According to hybrid DFT (HSE06), TiCo [Pm-3m, no. 221] (-2.4% uniaxial strain along [111]) has a density of states within about 0.2 eV of the Fermi level of 0.300 states/eV per atom and a spin polarisation near the Fermi level of 58.12 %.
According to HSE12s, RbHgTlCl6 [P312, no. 149] (on the lattice of CsHgTlCl6) (remark: doubtful) has a hole mass (harmonic mean over directions) of 4.631 m_e.
At the M11-L level, TiRh5 [Cmmm, no. 65] shows a density of states within about 0.2 eV of the Fermi level of 0.848 states/eV per atom.
According to r2SCAN+D3(BJ), Bi3InSe6 [R3m, no. 160] has a lattice constant a of 4.095 Å, a lattice constant c of 58.01 Å, a density of 7.187 g/cm³ and a mean distance to the nearest neighbour of 2.842 Å.
At the WC level, BaIn3 [Pm-3m, no. 221] (remark: doubtful) shows a mean Fermi velocity of 6.867 10⁵ m/s.
According to DFT (r2SCAN), Au4Cu3In [I4/mmm, no. 139] (+2.4% uniaxial strain along [100]) has a lattice constant c of 14.04 Å, a density of 14.39 g/cm³, a mean distance to the nearest neighbour of 2.704 Å, a shortest distance from In to its first shell of neighbours of 2.833 Å, a longest distance from In to its first shell of neighbours of 2.998 Å and a mean transverse strain of -1.068 %.
According to HSE12s, ordered CdS0.5Se0.5 [R-3m, no. 166] (+3% shear strain between [1-100] and [11-20]) has a theoretical smallest direct gap of 0.837 eV.
According to CHGNet 0.3.0 (machine-learned potential), GeTeF6 [R-3, no. 148] (at 15 GPa) has a volume of 11.8 Å³/atom.
At the DFT (PBEsol) level, Ta2TiWCo8 [P-4m2, no. 115] shows a refractive index at 589 nm of 2.780 and a refractive index at 193 nm of 1.198.
According to DFT (r2SCAN), ZrSc2Pt3In3 [Amm2] has a density of 10.57 g/cm³, a mean distance to the nearest neighbour of 2.793 Å, a lattice constant a of 3.497 Å, a lattice constant b of 13.13 Å, a lattice constant c of 7.598 Å and a mean distance from the In site to its 4 nearest neighbours of 2.750 Å.
According to DFT (r2SCAN), MgCdZnHgTe4 [Pmm2, no. 25] (+1% uniaxial strain along [010]) has a lattice constant a of 4.530 Å, a lattice constant b of 4.588 Å, a lattice constant c of 12.82 Å, a density of 5.692 g/cm³, a mean distance to the nearest neighbour of 2.767 Å and a shortest distance from Te to its first shell of neighbours of 2.681 Å.
At the revM06 level, C4H20B4Cl2N2O6 [P-1] (at 2 GPa) shows a theoretical smallest direct gap of 7.331 eV.
At the GAM level, MgPbP2 [I-42d, no. 122] (+1.6% uniaxial strain along [001]) shows a volume of 27.0 Å³/atom.
At the SG4 level, RuAl2 [I4/mmm, no. 139] (-0.75% biaxial strain in the (100) plane) shows a volume of 13.5 Å³/atom.
At the DFT (PBEsol) level, LaMn2Sn2 [I4/mmm] shows a density of states within about 0.2 eV of the Fermi level of 0.831 states/eV per atom and a largest spin moment on one atom of 3.237 μB.
At the DFT (PBEsol) level, Cu3Au-type HfPt3 shows a bulk modulus of 258 GPa.